Simulation summary

We ran GW (G0W0 from r2SCAN) on monoclinic K2PdHg2Cl8 (space group No. 12) and found that its calculated band gap is 4.36 eV.